Compound  Space group  Case  Method  Remark  Result
gaseous CuCp(CO)  -  name: carbonyl(cyclopentadienyl)copper  G0W0@ωB97X-D3(BJ)//ωB97X-D3(BJ)  not checked against measurements  negative of the energy of occupied level 7 relative to vacuum, counted from the highest, degenerate levels grouped 13.6 eV; negative of the energy of occupied level 8 relative to vacuum, counted from the highest, degenerate levels grouped 16.3 eV; negative of the energy of occupied level 9 relative to vacuum, counted from the highest, degenerate levels grouped 16.7 eV; negative of the energy of occupied level 10 relative to vacuum, counted from the highest, degenerate levels grouped 17.3 eV; negative of the energy of occupied level 11 relative to vacuum, counted from the highest, degenerate levels grouped 17.7 eV; negative of the energy of occupied level 12 relative to vacuum, counted from the highest, degenerate levels grouped 19.7 eV
Pca2₁ ZrO$_{2}$ with an uncompensated oxygen-vacancy concentration of 1.56% of the O sublattice  -  (111) film, 0% biaxial, Zr$_{32}$O$_{63}$ cell, uniform reversal (polar and spacer layers interchange)  DFT (PBEsol)  the same calculation in r2SCAN+rVV10 missed its lab check; real films switch at far lower fields  intrinsic coercive field from the maximum slope of the switching path, forward 11.0 MV/cm; intrinsic E$_{c}$ from the steepest slope of the path (backward) 9.0 MV/cm
near-interface O vacancy complexed with 2 H atoms for SiO$_{2}$ on the polar faces of GaN  -  1.4 Å into amorphous SiO$_{2}$ from interface 2 (N face, (000$\bar{1}$), of GaN)  DFT (r2SCAN)  one site in one model; a metastable level in HSE06; the passivant doesn't stay bonded at the defect; the defect moves or rebonds away from this site; a nearby site is lower; a lower state of another sort isn't counted; includes a wider rearrangement of the stack; the same calculation in HSE06 missed its lab check  defect transition level (+4/+3) above E$_{V}$ of GaN 0.52 eV
c-BN  -  S$_\text{N}$-C$_\text{N}$ complex, charge +1, spin 1/2, about Cs symmetry, nucleus: B with 2 N at 1.52 Å, 1 C at 1.57 Å and 1 S at 1.81 Å, 1.57 Å from the atom with the most spin  hybrid DFT (HSE06)  -  ¹¹B quadrupolar coupling constant C$_{Q}$ 1.81 MHz; EFG asymmetry parameter η 0.47; Voronoi atomic spin population ρ 0.044 electrons; PAW-sphere s spin population of the atom 0.004 electrons; l = 1 component of the spin population in the atom's PAW sphere 0.027 electrons
amorphous In-Zn oxide (In:Zn = 2:1)  -  O atom (bonded to 2 In and 2 Zn; 2.98 Å from the defect) at interstitial H (charge -1; as a hydroxyl; nearest metals Zn at 2.3 Å, In at 2.5 Å, In at 2.7 Å, In at 2.8 Å and In at 2.9 Å)  HSE06 on r2SCAN geometries  such values missed their lab check; a learned potential made the glass; it may ionize in a larger cell; metals trap two of the electrons, and in HSE06 such forms are almost never as stable as charge +1  electric quadrupole coupling constant C_Q of the O-17 nucleus -1.36 MHz
β-Si3N4(0001) with 6.0 NH2 and 6.0 NH per nm², after adding 2.7 HCl per nm²  -  one impact of a neutral 50 eV Ar atom, incident along the normal, on a line that passes 1.67 Å from Cl 1.9 Å above the top and 1.51 Å from H 0.5 Å above the top, slab at 0 K, at the moment of the greatest force on the projectile  DFT (r2SCAN)  not checked against measurements; one trajectory, not a mean  potential energy relative to the slab at rest and the projectile at infinity 12.55 eV
Tl-doped GaAs (F-43m, 3.4×10²⁰ cm⁻³, 1.56% of Ga sites substituted)  -  periodic dopants in charge state q = 0, undoped lattice parameters from r2SCAN  DFT (r2SCAN)  -  mean lattice strain Δa/a on cell relaxation 0.157 %; dopant-induced linear strain normalized to dopant density 4.56 Å3
amorphous Ga-Zn mixed oxide with a molar Ga-to-Zn ratio of 1:2  -  Zn atom (neighbours O at 1.85, 1.86 and 2.00 Å; nearest metal Zn at 2.87 Å; 4.52 Å from the defect) at an O vacancy holding one H (charge 0; as H on metal; the missing O was bonded to 1 Ga and 2 Zn; nearest metals Zn at 1.7 Å, Ga at 1.9 Å, Zn at 2.3 Å, Zn at 3.2 Å and Zn at 3.4 Å)  DFT (r2SCAN)  a learned potential made the glass; it may ionize in a larger cell; this form is never the stable one in HSE06  integrated s spin density within the atom's PAW sphere 0.005 electrons; p contribution to the atom's net spin in its projector augmented-wave (PAW) sphere 0.002 electrons; atomic d spin population ρ$_{d}$ within the PAW radius 0.000 electrons
elementary step MoO$_{2}$F$_{2}$* → MoOF$_{2}$* + O* on F-covered Mo(110) with 10.7 preadsorbed F atoms per nm²  -  1.12 nm² surface supercell  harmonic transition-state theory on rev-vdW-DF2  this method missed its lab check on clean surfaces' barriers; the layer has a lower arrangement that the search missed; the layer rearranges into a higher form than its reference, and a lower one may exist; only an estimate, as no saddle converged; may be too fast, as any rise to the separated fragments isn't counted  log10 of the reactive sticking probability at 300 °C, assuming no blocking by the layer 0.0
MgO  -  H$_\text{i}$, charge state +1  PBEsol (partly with r2SCAN force constants) + T-matrix  not checked against measurements; the defect's scattering is probably a little low; a charged defect's resonance can depend on the cell's size  lowest-lying phonon scattering resonance frequency, phase-shift derived, sharp or broad 6.1 THz
β-Ga$_{2}$O$_{3}$  C2/m  Br$_\text{O}$, O site with 3 Ga ligands, mean bond length 1.91 Å, net spin moment 1 μB when the charge is +2 and 0 μB when it is +1  hybrid DFT (HSE06)  one charge is never the lowest (negative U); from an extrapolated curve; such barriers missed their lab check, and real ones can be far lower  Marcus-theory energy barrier to electron capture, initial charge +2 1.70 eV
As$_{2}$Se$_{3}$  C2/m  Ar$_\text{i}$  DD-RSH-CAM  the guest may have taken a host atom's site; this charge state isn't settled  minimum Ar–Se interatomic distance in charge state +3 2.98 Å; minimum Ar–Se interatomic distance in charge state +2 2.92 Å
COOH adsorbed on Ru(0001) precovered with 1.9 chd per nm²  -  1.59 nm² cell, chd: 1,3-cyclohexadiene  RPBE//rev-vdW-DF2  the same calculation in rev-vdW-DF2 missed its lab check on clean surfaces  energy of formation from H$_{2}$O(g), CH$_{4}$(g) and H$_{2}$(g) 2.05 eV
AlN  -  Pt$_\text{Al}$, charge 0, spin 3/2, about C3v symmetry, nucleus: N with 3 Al at 1.87 to 1.88 Å and 1 Pt at 2.09 Å, 2.09 Å from the atom with the most spin, mean of 3 alike  hybrid DFT (HSE06)  -  l = 1 component of the spin population in the atom's PAW sphere 0.186 electrons
amorphous In-Ga-Zn oxide (In:Ga:Zn = 2:2:1)  -  O atom (of a hydroxyl; neighbours Zn at 1.99 Å (which has 4 O), In at 2.15 Å (6 O); H at 0.986 Å; 0.99 Å from the defect) at interstitial H (charge +1; as a hydroxyl; nearest metals Zn at 2.3 Å, Zn at 2.5 Å, In at 2.7 Å, Ga at 2.9 Å and Ga at 3.0 Å), 1 eV broadening, energy scale calibrated to ZnO's measured peak  LAK with a full core hole on r2SCAN geometries  not checked against measurements; a learned potential made the glass; includes a lasting rearrangement of the glass  O K-edge σ$_{abs}$ at peak 1 of 2 1.04 Mb; oxygen K-edge photoabsorption cross section at peak 2 of 2 1.42 Mb
Li-Ti codoped zincblende GaN with 2.08% and 4.17% of the cations replaced, respectively  -  fully relaxed Ga$_{45}$Ti$_{2}$LiN$_{48}$ supercell, one special quasi-random structure  r2SCAN+rVV10  not checked against measurements  unit-cell dimension a 4.495 Å